First-principles data

Q: What does r²SCAN give for a Zn atom (bonded to 4 O; 3.92 Å from the defect) at an O vacancy (charge +2; the missing O was bonded to 2 In and 2 Zn; nearest metals In at 2.0 Å, Zn at 2.4 Å, In at 2.5 Å, Zn at 3.2 Å and Zn at 3.3 Å) in amorphous In-Ga-Zn oxide (In:Ga:Zn = 1:1:2) (remark: not checked against measurements; a learned potential made the glass; includes a lasting rearrangement of the glass; without the cell's charged background, about 0.2 eV higher per unit of positive charge; with the core hole its sign may differ)?
A: The ΔEB(Zn 1s, initial state) with respect to the pristine-film Zn average is 0.21 eV and the initial-state contribution to the Zn 1s binding energy shift, referenced to the same atom with no defect present is 0.20 eV.

Task: estimate the r2SCAN+rVV10 result for the reaction SiHCl3(g) → SiHCl2* + Cl* (dissociative adsorption) at two neighbouring top atoms (bare Si and bare Si) on otherwise hydrogen-covered silicon (111) surface (1.15 nm² surface cell).
Answer: transition-state interatomic distance of the Si–Si bond made in the reaction 3.21 Å, transition-state interatomic distance of the Cl–Si bond made in the reaction 2.46 Å, TS bond length of the Si–Cl bond that is cleaved 2.17 Å and minimum possible magnitude of the imaginary frequency at the saddle point 106 cm-1

Task: estimate the r²SCAN result for a Ga atom (with a share of the trapped electrons; neighbours O at 1.84, 1.91 and 1.92 Å; nearest metal In at 2.62 Å; 1.52 Å from the defect) at an O vacancy (charge 0; the missing O was bonded to 2 In and 1 Ga; nearest metals Ga at 1.5 Å, In at 1.7 Å, In at 2.7 Å, Ga at 3.1 Å and Ga at 3.2 Å) in amorphous indium gallium oxide with an atomic In:Ga ratio of 1:1 (remark: a learned potential made the glass).
Answer: change in s-orbital occupation in the atomic sphere relative to the same atom in the defect-free structure 0.07

Q: What does transition-state theory on RPBE with r2SCAN+rVV10's prefactor give for a single Mo adatom on Cu(111) with Zn in a quarter of its top layer (remark: not checked against measurements; the added element's arrangement is assumed)?
A: The single-path hopping rate in the most favourable direction at 25 °C is 1.2e+09 s⁻¹, the single-path hopping rate in the most favourable direction at 100 °C is 4.8e+09 s⁻¹, the single-path hopping rate in the most favourable direction at 250 °C is 2.4e+10 s⁻¹ and the single-path hopping rate in the most favourable direction at 400 °C is 5.9e+10 s⁻¹.

Task: estimate the r²SCAN result for O interstitial in a stack of amorphous HfO2 between two Ti3AlC(001) electrodes (4.0 angstrom beneath interface no. 1 within the electrode, 7.2×10¹³ per square centimetre) (remark: one site in one model; not checked against measurements).
Answer: defect formation energy at the electrode Fermi level, referenced to O2 molecules -4.36 eV

Task: estimate the DD-PBE0 result for interstitial O in amorphous InGaZnO4 (cooled at 270 K/ps) (at a site where it rests at charge 0 as a peroxide ion, with O bonded to Zn at 1.91 Å, Zn at 1.98 Å, and O bonded to Ga at 1.91 Å, Zn at 2.16 Å, Fermi level at the conduction band minimum, against ½O2) (remark: a learned potential made the glass; not checked against measurements, and a related check on crystals missed; a single hole may be bound too weakly; one site in one model).
Answer: E_f (q = -1) -0.48 eV

Q: What does transition-state theory on r2SCAN+rVV10 give for the reaction Mo(CO)6 → Mo(CO)5* + CO at a full inhibitor layer of HCOOH (bound by HCOOH + OH* → CHO2* + H2O; 4.1 per nm²) on amorphous SiO2 with 4.1 OH per nm² (1.45 nm² cell, gas at 10 Pa) (remark: not checked against measurements; an unconfirmed saddle; one patch of a glass that a learned potential made; the slab has a lower form; with estimated vibrations)?
A: The log10 of the pre-exponential factor for the reaction from the adsorbed state in s⁻¹ at 250 °C is 12.9 and the lg(k/s⁻¹) for the reaction starting from the adsorbed state, 250 °C is -0.9.

Q: What does ωB97M-V//ωB97X-D3(BJ) give for the gas-phase dissociative electron attachment e⁻ + SnCl(OMe) → SnCl + OCH3⁻ (remark: not checked against measurements)?
A: The 0 K thermochemical threshold energy is 1.92 eV.

Task: estimate the HSE06 (relaxed in HSE06) result for chlorine interstitial (Cl_i) in a-In-Ga-Zn-O with In:Ga:Zn = 2:1:1 (site-averaged, EF at the CBM, relative to ½Cl2) (remark: a learned potential made the glass; not checked against measurements).
Answer: E_f (q = -1) -0.74 eV

Q: What does HSE06 (relaxed in HSE06) + transition-state theory with r2SCAN prefactors give for V_O in a-In-Zn-O (In:Zn = 5:1) (realization no. 5 of the 174-atom cell) (remark: a learned potential made the glass; not checked against measurements; corrected for the glass's own relaxation)?
A: The log10 of the defect diffusivity in cm²/s, charge +2, 100 °C is -15.1, the log10 of the defect diffusivity in cm²/s, charge +2, 200 °C is -12.3, the log10 of the defect diffusivity in cm²/s, charge +2, 300 °C is -10.5 and the log10 of the defect diffusivity in cm²/s, charge +2, 400 °C is -9.3.

Q: What does a collision-limit estimate on PBE0-D3(BJ) give for the gas-phase reaction BCl2I → BClI + Cl (remark: not checked against measurements)?
A: The upper-bound log10 k(p→∞) at 200 °C, with k in s⁻¹ is -35.9, the upper-bound log10 k(p→∞) at 300 °C, with k in s⁻¹ is -26.6 and the upper-bound log10 k(p→∞) at 400 °C, with k in s⁻¹ is -20.1.

Q: What does r²SCAN give for columnar-ordered Sc-substituted wurtzite AlN (Sc on 50% of cation sites, filled columns parallel to the c axis) (fully relaxed Al24Sc24N48 supercell, single-domain) (remark: uncertain, as one strain is very soft)?
A: The piezoelectric tensor component d31 is -21.0 pm/V and the piezoelectric tensor component d15 is -1.5 pm/V.

Task: estimate the r2SCAN+rVV10 result for an N atom (in C8H23N4Zr; bonded to 2 C and Zr) of reacted Zr(NMe2)4 (split into C8H23N4Zr (on W) and H (on W)) on bare W(110) (coverage 0.88 per nm²) (remark: other products may be lower).
Answer: minimum bond distance r_min(N–C) 1.44 Å, longest N–C bond length 1.45 Å, interatomic distance between bonded N and Zr atoms 2.09 Å and z coordinate relative to the highest non-hydrogen atom of the slab without adsorbate 4.7 Å

Task: estimate the DD-r2SCAN result for a strontium dopant on a hafnium site next to the hydrogen interstitial (Sr(Hf)–H(i)) in monoclinic hafnium dioxide (overall spin moment 1 μB when the defect charge is 0, 0 μB when it is -1) (remark: one charge is never the lowest (negative U); such values missed their lab check).
Answer: ħΩ (charge 0, 0/-1 configuration coordinate) 28 meV, relaxation energy in charge state -1, from the equilibrium geometry of charge state 0 1.69 eV, Huang-Rhys parameter for charge state -1, from the relaxed geometry of charge state 0 51, ħΩ (charge -1, 0/-1 configuration coordinate) 29 meV and 0 K emission peak width (FWHM) for capture of a CBM electron by the 0 charge state 0.63 eV

Q: What does PBE0-D3(BJ)/SMD//B3LYP-D4 with no outer waters and a literature proton hydration energy give for the half-reaction [Pt(OH)3(H2O)3]⁺(aq) + 2 e⁻ → [Pt(OH)3(H2O)]⁻(aq) + 2 H2O (remark: the same calculation in ωB97M-V/SMD missed its lab check; the method's mean absolute error on like measurements is 0.38 V)?
A: The E° vs SHE is 0.63 V.

Q: What does binary-encounter-Bethe (BEB) theory on Hartree-Fock orbitals with an ωB97M-V threshold give for gaseous AlH3(PH3) (name: trihydrido(phosphine)aluminium) (remark: not checked against measurements)?
A: The σ_ion (total, electron impact, 100 eV) is 8.52 Å², the σ_ion (total, electron impact, 200 eV) is 6.20 Å², the σ_ion (total, electron impact, 500 eV) is 3.40 Å² and the σ_ion (total, electron impact, 1000 eV) is 2.00 Å².

Task: estimate the ωB97X-D3(BJ) result for gaseous Hguan (name: N,N'-diisopropyl-N'',N''-dimethylguanidine).
Answer: Hirshfeld charge on the C atom not bonded to H 0.14 e and net charge on the NH group from Hirshfeld population analysis -0.04 e

Task: estimate the r2SCAN+rVV10 result for CdTiO3 (defect pyrochlore) (stress-free, space group Fd-3m) (remark: not checked against measurements; the defect-pyrochlore cell is probably only metastable; the defect-pyrochlore cell's phonons weren't tested).
Answer: length of the shortest cell axis 9.957 Å, second-largest lattice parameter 9.957 Å, largest unit cell length 9.957 Å, V per formula unit 61.69 Å³ and largest atomic shift from an ideal position 0.18 Å

Task: estimate the HSE06 on r2SCAN geometries result for SiC (polytype 3C, space group F-43m, dopant Ga, C-site dopant occupancy 3.7%, concentration 1.8×10²¹ cm⁻³) (periodically doped with neutral impurities, r2SCAN cell parameters from before doping, excluding SOC) (remark: not checked against measurements).
Answer: computed undoped host band gap 2.224 eV

Task: estimate the RPBE result for the Σ41 (443)[1-10] symmetric tilt grain boundary in bcc Mo (remark: not checked against measurements).
Answer: W_sep (work of separation) 3.79 J/m²

Task: estimate the r²SCAN result for oxygen interstitial (O_i) in a-In-Ga-Zn-O with In:Ga:Zn = 1:2:1 (charge 0, as a peroxide ion, with O bonded to Zn at 2.00 Å, Zn at 2.03 Å, Zn at 2.14 Å, and O bonded to Ga at 2.03 Å) (remark: a learned potential made the glass).
Answer: O–O bond length 1.497 Å, highest harmonic frequency from a partial Hessian of the defect atoms only 857 cm-1 and mean q_Bader of that O -0.72 e

Q: What does r²SCAN give for a Ga atom (bonded to 4 O; 3.52 Å from the defect) at interstitial H (charge -1; as a hydroxyl; nearest metals Zn at 2.5 Å, In at 2.7 Å, Ga at 2.8 Å, In at 2.8 Å and In at 3.0 Å) in amorphous In-Ga-Zn oxide (In:Ga:Zn = 1:3:2) (remark: such values missed their lab check; a learned potential made the glass; metals trap two of the electrons, and in HSE06 such forms are almost never as stable as charge +1; includes a lasting rearrangement of the glass)?
A: The quadrupole interaction constant C_Q of the ⁷¹Ga nucleus is -11.0 MHz and the quadrupolar asymmetry parameter ηQ is 0.35.

Q: What does PBEsol ΔSCF on HSE06 geometries give for an O atom (bonded to 2 Si at 1.60 to 1.64 Å with an angle of 150°; 3.0 Å from the defect's centre; 4.2 Å into the amorphous SiO2 from the interface) at interstitial H (charge -1; 4.5 Å into the amorphous SiO2 from the interface) in a stack of SiO2 on Si0.5Ge0.5(001) strained to Si (remark: atoms' shifts narrowly missed their lab check; one small model of the interface; the alloy is an ordered stand-in)?
A: The O 1s chemical shift from the average binding energy in the bulk-like region of the amorphous SiO2 in the absence of the defect is -1.04 eV, the initial-state part of ΔEB(O 1s) w.r.t. the mean EB of interior sites in amorphous SiO2 with the defect absent is -0.83 eV and the final-state shift ΔEFS(O 1s) vs. the mean line inside a-SiO2 without the defect is -0.21 eV.

Task: estimate the rev-vdW-DF2 result for one Si atom adsorbed on the Ta-terminated side of a clean θ-TaN(0001) slab.
Answer: shortest adatom–Ta bond length at the global-minimum site 2.58 Å, adatom height at the lowest-energy site, relative to the outermost atom of the clean surface 1.94 Å, net Bader charge at the lowest-energy adsorption site -0.62 e and absolute Hirshfeld spin moment of the adatom at its most stable site 0.00 μ_B